Simulation summary

DFT (r2SCAN) gives the (100) face of NaSbF6 (Fm-3m) (top layer F, then NaSbF4) a perpendicular relaxation of the outermost fluorine atoms away from the slab's central plane of 0.04 Å. r2SCAN+rVV10 gives the (100) face of Ca5Al2Bi6 (Pbam) (top layer Bi, then Ca (out of CaBi2), Al, Ca, Bi, Ca, Bi, 2 Bi (out of CaBi2) and Ca) an E_vac − EF of 3.59 eV. DFT (r2SCAN) gives the (110) surface of BaMg12 (I4/mmm) (ending in half a plane of BaMg2 over 2 Mg) a specific surface energy of 0.81 J/m^2. r2SCAN+rVV10 gives a neutral Se monovacancy in 3R-MoSeS (Se-rich growth conditions) an E_form of 2.74 eV. r2SCAN with HSE06 band edges gives a native Hf interstitial in perovskite SrHfS3 (Pnma) (remark: further charges may be stable) an unpaired electron count at charge +4 of 0.00, an unpaired electron count at charge +3 of 1 and an unpaired electron count at charge +1 of 1. hybrid DFT (HSE06) gives a native O interstitial in cation-ordered rocksalt Li3NbO4 a transition level ε(+/2+) measured from the VBM of 0.58 eV, a transition level ε(+/2+) measured down from the CBM of 5.06 eV, a transition level ε(0/+) measured from the VBM of 1.18 eV, a transition level ε(0/+) measured down from the CBM of 4.47 eV, a transition level ε(2-/0) measured from the VBM of 3.58 eV and a transition level ε(2-/0) measured down from the CBM of 2.07 eV. hybrid DFT (HSE06) gives H at an interstitial site adjacent to a Mg-for-Al substitution in theta-Al2O3 a M_tot (q = +1) of 1 Bohr magnetons, a M_tot (q = 0) of 0 Bohr magnetons and a M_tot (q = -2) of 0 Bohr magnetons. r2SCAN with HSE06 band edges predicts that a Na-for-Ba substitution in KBaYSi2O7 (P21/c) (remark: further charges may be stable) has a ZPL of the conduction-band-to-defect transition (initial charge state 0) of 5.25 eV, a Franck–Condon relaxation energy on electron trapping by the 0 charge state of 1.44 eV, a mean phonon energy Eph for capture of an electron by the 0 charge state of 62 meV, a HR factor S, lower limit (e⁻ capture, charge state 0) of 23.3, a classical electron capture barrier ΔEb (initial charge 0) of 2.51 eV and a PL peak position for radiative electron capture by the 0 charge state of 3.81 eV.